{"compound": "Pt4Ag", "space_group": "R-3m", "system": "(0001) surface, 11.6 Å film", "method": "r2SCAN+SOC", "remark": "doubtful: it includes the strain energy of another functional's geometry", "surface energy [J m⁻²]": 1.73}
{"compound": "Sc2Al3Ge2(100) surface", "space_group": "C2/m", "system": "14.4 Å film", "method": "r2SCAN+SOC", "remark": "doubtful: it includes the strain energy of another functional's geometry", "surface energy [J m⁻²]": 1.25}
{"compound": "ZrMoSi", "space_group": "Pnma", "system": "(010) surface, 3.5 Å film", "method": "vdW-DF-C09", "remark": "doubtful: it includes the strain energy of another functional's geometry", "surface energy [J m⁻²]": 2.80}
{"compound": "MgTi4O8", "space_group": "F-43m", "system": "(001) surface, 4.2 Å film", "method": "HISS", "remark": "doubtful: it includes the strain energy of another functional's geometry", "surface energy [J m⁻²]": 0.69}
{"compound": "PtCuAl(11-20) surface", "space_group": "P-3m1", "system": "6.4 Å film", "method": "r²SCAN", "surface energy [J m⁻²]": 1.49}
{"compound": "WTiO4", "space_group": "P21", "system": "(001) surface, 10.1 Å film", "method": "r²SCAN", "surface energy [J m⁻²]": 1.58}
{"compound": "MgSc3Ru2(110) surface", "space_group": "P4/mmm", "system": "4.5 Å film", "method": "LDA", "remark": "doubtful: it includes the strain energy of another functional's geometry", "surface energy [J m⁻²]": 1.64}
{"compound": "PdCu3", "space_group": "P63/mmc", "system": "(10-10) surface, 9.0 Å film", "method": "BEEF-vdW", "remark": "doubtful: it includes the strain energy of another functional's geometry", "surface energy [J m⁻²]": 1.34}
{"compound": "pseudobrookite-type Sc2TiO5(001) surface", "system": "10.0 Å film", "method": "LDA", "remark": "doubtful: it includes the strain energy of another functional's geometry", "surface energy [J m⁻²]": 1.06}
{"compound": "Mg3Zn2Sn(110) surface", "space_group": "P4/mmm", "system": "9.4 Å film", "method": "LDA", "remark": "doubtful: it includes the strain energy of another functional's geometry", "surface energy [J m⁻²]": 0.70}
{"compound": "Ca2B2SiO7(100) surface", "space_group": "P-42_1m", "system": "10.6 Å film", "method": "r²SCAN", "surface energy [J m⁻²]": 0.96}
{"compound": "Np(100) surface", "space_group": "P4/nmm", "system": "4.6 Å film", "method": "PET-OMat-S (machine-learned potential)", "surface energy [J m⁻²]": 1.53}
{"compound": "ZrTi5C6", "space_group": "C2/m", "system": "(010) surface, 9.3 Å film", "method": "PBEsol", "surface energy [J m⁻²]": 3.91}
{"compound": "Ca2Pd2Cu(100) surface", "space_group": "Immm", "system": "8.5 Å film", "method": "WC", "remark": "doubtful: it includes the strain energy of another functional's geometry", "surface energy [J m⁻²]": 1.08}
{"compound": "WPt2Cu", "space_group": "P4/mmm", "system": "(110) surface, 7.8 Å film", "method": "PET-MAD-S 1.6 (machine-learned potential)", "surface energy [J m⁻²]": 2.57}
{"compound": "WAgCu(100) surface", "space_group": "I4mm", "system": "10.9 Å film", "method": "PBEsol", "surface energy [J m⁻²]": 2.10}